- AgCu3O4 in P42/m: DFT-HSE06 calculated least direct gap 1.70 eV
- LiLa3B2O8 in P-3m1: DFT-HSE06 calculated least direct gap 5.74 eV, calculated band gap with spin-orbit coupling 5.65 eV
- Cd4Te3S in #25: DFT-HSE06 calculated least direct gap 1.35 eV, calculated band gap with spin-orbit coupling 1.14 eV, calculated least direct gap with spin-orbit coupling 1.14 eV
- AgMgRuF6 in #163: DFT-HSE06 calculated least direct gap 2.65 eV